Compound & Symmetry & Functional & Result \\
\hline
Zr2GaN & R3m & MACE-MPA-0 (machine-learned potential) & single-crystal elastic constant C44 82.99 GPa; νH 0.284; longitudinal sound velocity vl (polycrystalline) 5.971 km s⁻¹; isotropic aggregate VS 3.281 km s⁻¹; elastic Debye temperature θD 430.1 K \\
Al3In3P4As2 & P3m1 & PET-OMAD-S (machine-learned potential) & single-crystal elastic constant C44 28.27 GPa; νH 0.295; empirical Vickers hardness estimate 4.891 GPa; longitudinal sound velocity vl (polycrystalline) 5.225 km s⁻¹; isotropic aggregate VS 2.816 km s⁻¹; elastic Debye temperature θD 325.9 K \\
SrSb2SnO6 & R3 & DFT-PBEsol & single-crystal elastic constant C44 17.11 GPa; maximum phonon frequency at Γ (simulation cell) 652.9 1/cm; νH 0.227; longitudinal sound velocity vl (polycrystalline) 3.131 km s⁻¹; isotropic aggregate VS 1.861 km s⁻¹; elastic Debye temperature θD 238.7 K \\
Heusler LiIrGa2 & - & DFT-PBEsol & single-crystal elastic constant C44 89.05 GPa; νH 0.359 \\